Calculated properties

Y<sub>4</sub>Cu<sub>2</sub>ZnGa intermetallic [R-3m, no. 166], lead substitutional on gallium, site fraction 1/4 by DFT-PBEsol -> substitution energy 0.28 eV
Sn<sub>2</sub>HfSiO<sub>8</sub> [I-4m2, no. 119], gallium substitutional on silicon, site fraction 1/4 by DFT-PBEsol -> substitution energy 5.29 eV
CuAl2-type NiTa<sub>2</sub> [I4/mcm, no. 140], sodium substitutional on tantalum, site fraction 1/16 by BEEF-vdW (remark: doubtful: it includes the strain energy of another functional's geometry) -> substitution energy 3.30 eV
SrAg<sub>2</sub>GaGe (strontium silver gallium germanide) [I4mm, no. 107], lead substitutional on silver, site fraction 1/10 by vdW-DF3-opt1 (remark: doubtful: it includes the strain energy of another functional's geometry) -> substitution energy 0.24 eV